DFT results

derived from the RPA on the spins' coupling (on r2SCAN+U's orbitals) predicts that CoCrF7 (P1) has an E$_{FM}$ − E$_{AFM}$ for the lowest antiparallel configuration (RPA) of 47 meV per magnetic atom.
derived from the RPA on the spins' coupling (on r2SCAN+U's orbitals) predicts that CrAl$_3$O$_6$ (R32) has an E$_{FM}$ − E$_{AFM}$ for the lowest antiparallel configuration (RPA) of 88 meV per magnetic atom.
derived from the RPA on the spins' coupling (on r2SCAN+U's orbitals) gives MnLiRbTe$_2$ (I$\bar{4}$m2) an E$_{FM}$ − E$_{AFM}$ for the lowest antiparallel configuration (RPA) of 42 meV per magnetic atom.
derived from the RPA on the spins' coupling (on r2SCAN+U's orbitals) gives Fe$_6$O$_8$(OH)$_2$·H$_2$O (C2) an E$_{FM}$ − E$_{AFM}$ for the lowest antiparallel configuration (RPA) of 224 meV per magnetic atom.
derived from the RPA on the spins' coupling (on r2SCAN+U's orbitals) predicts that Li2NiMn(PO4)2 (P21/m) has an E$_{FM}$ − E$_{AFM}$ for the lowest antiparallel configuration (RPA) of 10 meV per magnetic atom.
derived from the RPA on the spins' coupling (on r2SCAN+U's orbitals) gives Cs2Ag2PaTe4 (C222) (remark: too small to rank the orders) an E$_{FM}$ − E$_{AFM}$ for the lowest antiparallel configuration (RPA) of 0.0 meV per magnetic atom.
derived from the RPA on the spins' coupling (on r2SCAN+U's orbitals) predicts that FeRbO$_2$ (P2$_1$/c) has an E$_{FM}$ − E$_{AFM}$ for the lowest antiparallel configuration (RPA) of 326 meV per magnetic atom.
derived from the RPA on the spins' coupling (on r2SCAN+U's orbitals) gives (H3O)Fe2O(AsF6)4F (Pmc21) an E$_{FM}$ − E$_{AFM}$ for the lowest antiparallel configuration (RPA) of 208 meV per magnetic atom.